Simulation summary

When the (010) face of PtPd5GeSi2 (Amm2, #38) (d_slab = 11.2 Å) is calculated with r²SCAN+SOC (remark: doubtful: it includes the strain energy of another functional's geometry), the surface energy is 1.51 J m-2.
When the (10-11) face of HfNi6Si6 (P6/mmm, #191) (d_slab = 7.4 Å) is calculated with SevenNet-0 (machine-learned potential), the surface energy is 1.19 J m-2.
We ran HSE06 on the (110) face of Co5Si (P4/mmm, #123) (d_slab = 5.4 Å) (remark: doubtful: it includes the strain energy of another functional's geometry) and found that its surface energy is 1.46 J m-2.
When the (11-20) face of CdGaAsS (R3m, #160) (d_slab = 16.2 Å) is calculated with PET-MAD-S 1.6 (machine-learned potential), the surface energy is 0.54 J m-2.
We ran HISS on the (100) face of TaNb6 (I4/mmm, #139) (d_slab = 6.5 Å) (remark: doubtful: it includes the strain energy of another functional's geometry) and found that its surface energy is 2.71 J m-2.
We ran PET-OMat-S (machine-learned potential) on the (10-10) face of MgLa3Zn4 (R-3m, #166) (d_slab = 7.3 Å) and found that its surface energy is 0.81 J m-2.
We ran AM05 on the (110) face of cubic Rb3Bi (d_slab = 15.8 Å) and found that its surface energy is 0.27 J m-2.
We ran PBEsol on the (110) surface of Nb2MoZn (P4/mmm) (6.9 Å film) and found that its surface energy is 2.42 J m-2.
We ran EAM (force field) on the (10-10) surface of FeCo4Pt (P6/mmm) (6.9 Å film) and found that its surface energy is 2.29 J m-2.
When the (100) face of vanadium(III) oxyfluoride (P41212, #92) (d_slab = 9.2 Å) is calculated with r2SCAN, the surface energy is 1.13 J m-2.
We ran r2SCAN on the (100) surface of HfTi2Ga2 (P4/mbm) (10.8 Å film) and found that its surface energy is 2.21 J m-2.
We ran SOGGA on the (001) face of Pb5Sn2S7 (P-1, #2) (d_slab = 9.2 Å) (remark: doubtful: it includes the strain energy of another functional's geometry) and found that its surface energy is 0.31 J m-2.
We ran OFR2 on the (100) face of Pd4Au2Cu5 (C2/m, #12) (d_slab = 19.2 Å) (remark: doubtful: it includes the strain energy of another functional's geometry) and found that its surface energy is 1.71 J m-2.
When the (100) face of SrTeF6 (C2/m, #12) (d_slab = 8.9 Å) is calculated with LDA (remark: doubtful: it includes the strain energy of another functional's geometry), the surface energy is 0.22 J m-2.
We ran HSE06 on the (101) face of CaMnSb2 (P4/nmm, #129) (d_slab = 4.0 Å) (remark: not the ground state; doubtful: it includes the strain energy of another functional's geometry) and found that its surface energy is 0.51 J m-2.
We ran MEAM (force field) on the (311) face of fcc iridium (Fm-3m, #225) (d_slab = 13.9 Å) and found that its surface energy is 3.10 J m-2.
When the (110) face of Ti4RuCoCu2 (P4mm, #99) (d_slab = 8.6 Å) is calculated with r2SCAN (remark: doubtful: it includes the strain energy of another functional's geometry), the surface energy is 2.03 J m-2.
We ran PBEsol on the (11-20) face of RbPbTlBr6 (P312, #149) (d_slab = 3.8 Å) and found that its surface energy is 0.11 J m-2.
When the (010) face of Zr2VCN2 (Imm2, #44) (d_slab = 6.7 Å) is calculated with AM05 (remark: doubtful: it includes the strain energy of another functional's geometry), the surface energy is 1.39 J m-2.
We ran PBEsol on the (100) face of magnesium acetylide (P42/mnm, #136) (d_slab = 15.7 Å) and found that its surface energy is 1.16 J m-2.
We ran PBEsol on the (11-20) face of TaNbC (P3m1, #156) (d_slab = 6.2 Å) and found that its surface energy is 3.64 J m-2.
When the (11-20) face of BaZrNb2O8 (P-3m1, #164) (d_slab = 8.8 Å) is calculated with r2SCAN, the surface energy is 2.21 J m-2.
When the (100) face of GdAu2Si2 (I4/mmm, #139) (d_slab = 4.2 Å) is calculated with HSE06 (remark: doubtful: it includes the strain energy of another functional's geometry), the surface energy is 1.18 J m-2.
When the (11-20) face of ordered Mg0.5Hg0.5Te (P3m1, #156) (d_slab = 9.2 Å) is calculated with TM, the surface energy is 0.25 J m-2.